(001) surface of Ge-containing Si at −2.3% strain and a relative Sb chemical potential of −0.33 eV / DFT-r2SCAN / γ 0.691 J/m² / threshold chemical potential for clearing -1.01 eV / distance in chemical potential to a phase boundary 0.68 eV / ΔE (segregation) -0.0448 eV